DFT results

- a-InGaZnO₄ (low density, 4.75 g/cc), 96 O atoms, non-defective cell, melt-quench realization 3: r²SCAN (remark: not checked against measurements; a learned potential made the glass) initial-state ΔBE(O 1s), avg. of the 11 atoms bonded to 2 Ga + 1 Zn vs. avg. of all O 0.10 eV, initial-state ΔBE(O 1s), avg. of the 4 atoms bonded to 1 Ga + 2 Zn vs. avg. of all O -0.30 eV, initial-state ΔBE(O 1s), avg. of the 3 atoms bonded to 1 Ga + 3 Zn vs. avg. of all O 0.27 eV, initial-state ΔBE(O 1s), avg. of the 9 atoms bonded to 2 In + 1 Ga vs. avg. of all O -0.02 eV, mean initial-state ΔEB(O 1s) of the 5 atoms bonded to 2 In, 1 Ga and 1 Zn (vs. mean of all O) 0.29 eV, initial-state ΔBE(O 1s), avg. of the 7 atoms bonded to 2 In + 1 Zn vs. avg. of all O -0.23 eV